RhPt [R-3m], (11-20) surface, 6.8 Å film by RPBE → mean density of states in a window of roughly ±0.2 eV centred on E_F 1.890 states/eV per atom
Heusler Co₂MnSi [Fm3̄m, no. 225], (110)-oriented surface, 3.9 Å thick layer by DFT (PBE) → mean density of states in a window of roughly ±0.2 eV centred on E_F 0.872 states/eV per atom, spin polarization near E_F 6.79 %, largest local magnetic moment (spin contribution) 3.293 μ_B